{"compound": "Hf7Pt8AlGe8", "space_group": "F-43m", "method": "DFT (r2SCAN)", "volume [Å³ per atom]": 19.1}
{"compound": "Ti3C", "space_group": "P-6m2", "system": "(0001) surface", "method": "DFT (r2SCAN)", "surface energy [J/m²]": 1.65}